Calculated properties

Si_Ta substitutional defect at the (11-21) twin boundary in WC-type TaN, one impurity atom per 0.66 nm² | RPBE (remark: not checked against measurements) | minimum segregation energy over all sites, relative to a substitutional site in bulk TaN (negative if bound): -2.57 eV